Computed values

DFT-PBEsol predicts that IrRhPd (P-3m1) has a min. optical phonon freq. at Γ (imag. as negative) of 59.13 cm^-1. MACE-MPA-0 (machine-learned potential) gives Ag2Al2SSe3 (C2) a min. optical phonon freq. at Γ (imag. as negative) of 27.50 cm^-1.